Computed values

ScRh3B2 (space group P-62m), no spin by r²SCAN → ρ_calc 8.28 g/cc, cohesive energy Ec 6.17 eV atom⁻¹, D(EF) 0.377 per eV per atom